Simulation summary

With HSE, we obtain for a nearest-neighbor H_i–V_N pair in wurtzite aluminum nitride in #186 (charge +1, spin 1/2, about C1 symmetry, nucleus: Al with 3 N at 1.85 to 1.89 Å, with the most spin) (remark: this charge is never the stable one) a ²⁷Al quadrupolar coupling constant of 14.9 MHz, an electric field gradient asymmetry parameter of 0.28, an integrated spin magnetization in the atom's Voronoi volume of 0.238 electrons, a s-orbital spin population in the atom's PAW sphere of 0.027 electrons, a net p-electron spin within the atom's projector augmented-wave sphere of 0.054 electrons and a d-orbital spin population in the atom's PAW sphere of 0.010 electrons.